Calculated properties

With PBEsol, we obtain for the TaC(100)-supported In_2 cluster (bare support) (most stable cluster geometry obtained, surface reaction not included) (remark: the same calculation in r2SCAN+rVV10 missed its lab check) a −E_form per atom of the adsorbed cluster, relative to isolated adatoms (positive = stable) of 0.26 eV, a binding energy of one atom to the rest of the adsorbed cluster, relative to an isolated adatom (positive if bound) of 0.52 eV and a cohesive energy per atom of the adsorbed cluster, including its bonding to the surface, vs. free atoms (positive = bound) of 2.75 eV.
Calculations on graphene with an adsorbed Mo_6 cluster (most stable cluster geometry obtained, surface reaction not included) with PBEsol (remark: the same calculation in r2SCAN+rVV10 missed its lab check) yield a −E_form per atom of the adsorbed cluster, relative to isolated adatoms (positive = stable) of 3.42 eV.
Calculations on Zn6 on θ-TaN(0001) terminated by a full NH layer in place of the next N (most stable cluster geometry obtained, surface reaction not included) with RPBE (remark: the same calculation in r2SCAN+rVV10 missed its lab check; an idealized termination) yield a −E_form per atom of the adsorbed cluster, relative to isolated adatoms (positive = stable) of 0.07 eV, a per-atom energy with the bulk metal as zero of 0.67 eV and a cohesive energy per atom of the adsorbed cluster, including its bonding to the surface, vs. free atoms (positive = bound) of 0.07 eV.
With rev-vdW-DF2, we obtain for a cluster of 6 In atoms on a MoSe2 monolayer (most stable cluster geometry obtained, surface reaction not included) (remark: the same calculation in r2SCAN+rVV10 missed its lab check; a larger cell may hold a lower, longer shape) a −E_form per atom of the adsorbed cluster, relative to isolated adatoms (positive = stable) of 0.59 eV, a binding energy of one atom to the rest of the adsorbed cluster, relative to an isolated adatom (positive if bound) of 0.92 eV, a cohesive energy per atom of the adsorbed cluster, including its bonding to the surface, vs. free atoms (positive = bound) of 1.76 eV, a dissociation energy into adsorbed 4-atom and 2-atom clusters of 1.17 eV and a dissociation energy into adsorbed 3-atom and 3-atom clusters of 1.69 eV.
With RPBE, we obtain for the ZrN(100)-supported Mg_4 cluster (bare support) (most stable cluster geometry obtained, surface reaction not included) (remark: the same calculation in r2SCAN+rVV10 missed its lab check) a −E_form per atom of the adsorbed cluster, relative to isolated adatoms (positive = stable) of 0.42 eV, a binding energy of one atom to the rest of the adsorbed cluster, relative to an isolated adatom (positive if bound) of 0.81 eV, a per-atom energy with the bulk metal as zero of 0.31 eV, a cohesive energy per atom of the adsorbed cluster, including its bonding to the surface, vs. free atoms (positive = bound) of 1.02 eV and a dissociation energy into adsorbed 2-atom and 2-atom clusters of 0.84 eV.
Calculations on a cluster of 6 Au atoms on a MoTe2 monolayer (most stable cluster geometry obtained, surface reaction not included) with PBEsol (remark: the same calculation in r2SCAN+rVV10 missed its lab check) yield a −E_form per atom of the adsorbed cluster, relative to isolated adatoms (positive = stable) of 1.12 eV, a per-atom energy with the bulk metal as zero of 1.13 eV, a cohesive energy per atom of the adsorbed cluster, including its bonding to the surface, vs. free atoms (positive = bound) of 2.61 eV, a dissociation energy into adsorbed 4-atom and 2-atom clusters of 1.82 eV and a dissociation energy into adsorbed 3-atom and 3-atom clusters of 2.36 eV.
With RPBE, we obtain for Re_4 on clean C54 TiSi2(001) (most stable cluster geometry obtained, surface reaction not included) (remark: the same calculation in r2SCAN+rVV10 missed its lab check; rests on an intact structure that is metastable against reacting with the surface; the thin slab distorts; the surface is metastable, as it has a lower form) a −E_form per atom of the adsorbed cluster, relative to isolated adatoms (positive = stable) of 0.85 eV, a binding energy of one atom to the rest of the adsorbed cluster, relative to an isolated adatom (positive if bound) of 2.07 eV, a per-atom energy with the bulk metal as zero of 1.20 eV, a cohesive energy per atom of the adsorbed cluster, including its bonding to the surface, vs. free atoms (positive = bound) of 5.84 eV and a dissociation energy into adsorbed 2-atom and 2-atom clusters of 2.07 eV.
With PBEsol, we obtain for Mo_2 on hydroxylated monoclinic HfO2(-111), terminal OH density 2.3 nm⁻², bridging OH density 2.3 nm⁻² (most stable cluster geometry obtained, surface reaction not included) (remark: the same calculation in r2SCAN+rVV10 missed its lab check; the intact adatom is only metastable; a cluster changed between flat and heaped in this method) a −E_form per atom of the adsorbed cluster, relative to isolated adatoms (positive = stable) of 1.50 eV and a binding energy of one atom to the rest of the adsorbed cluster, relative to an isolated adatom (positive if bound) of 2.99 eV.